According to PBE+U, SrNiBO$_4$ [Ccc2] has a volume of 15 Å³ per atom.
According to PBEsol, ScNiZn [Cmcm] has a volume of 15 Å³ per atom.